Simulation summary

NaCl-type NaBr, biaxial ε_∥ = -0.75%, (111) plane by HSE => calculated band gap 5.20 eV [experiment: unstrained NaBr (NaCl structure, Fm-3m): band gap 7.5 eV]
ordered In0.25Al0.75N (P3m1, no. 156), under an applied pressure of 4 GPa by HSE => calculated band gap 2.61 eV
ordered Hf0.5Zr0.5O2 (Cmmm, no. 65) by GLLB-SC => calculated band gap 6.59 eV
Al3As2Sb (Imm2, no. 44), biaxial ε_∥ = -1%, (001) plane by GGA-PBEsol => calculated band gap 0.91 eV